Calculated properties

r2SCAN meta-GGA gives Ba2BiCu4O8 in Cmmm a rigidity modulus of 47.2 GPa, a Young modulus of 125 GPa, a Poisson's ratio of 0.32, a crystallographic density D_x of 6.94 g/cm^3, a bulk modulus B of 112 GPa and an elastic anisotropy (universal index) of 1.7.

r2SCAN meta-GGA predicts that Ga3GeMn6Ru6 in R-3m has a number of 4p electrons per gallium atom in filled states of 2.5, an occupied Ga 4p band center relative to the Fermi level of -3.79 eV, a number of 4s electrons per germanium atom in filled states of 1.3, an occupied Ge 4s band center relative to the Fermi level of -9.87 eV, a number of 4p electrons per germanium atom in filled states of 2.8 and an occupied Ge 4p band center relative to the Fermi level of -4.52 eV.

r2SCAN meta-GGA predicts that MgNi4Zr in F-43m has a bulk modulus B_0 of 167 GPa.

r2SCAN meta-GGA predicts that CuO6Ru2 in P42/mnm has a magnetic polarization J of 0.002 T and a Fermi-level spin polarization of -21 %.